r2SCAN gives interstitial O near a-SiO₂ on a-InGaZnO₄, model 2 (d = 5.2 Å from interface 2 into a-InGaZnO₄, bonding: 1 O (q = +2), 1 Si + 2 Zn (q = -2)) (remark: one site in one model; the glass itself may hold the carrier; the defect moves or rebonds away from this site; its depth differs with its charge; the same calculation in HSE06 missed its lab check) an E(+1/0) − E_V, with E_V of amorphous InGaZnO₄ of 0.22 eV and an E(0/-2) − E_V, with E_V of amorphous InGaZnO₄ of 0.70 eV.